Computed values

rhombohedral ZnInGaO₄ (space group #160), Pb_In defect / r²SCAN (remark: this charge state isn't settled) / nearest-neighbour Pb–O distance, charge state +1: 2.19 Å / off-center displacement of Pb (charge state +1): 0.01 Å / nearest-neighbour Pb–O distance, charge state 0: 2.30 Å / off-center displacement of Pb (charge state 0): 0.10 Å / nearest-neighbour Pb–O distance, charge state -1: 2.43 Å / off-center displacement of Pb (charge state -1): 0.22 Å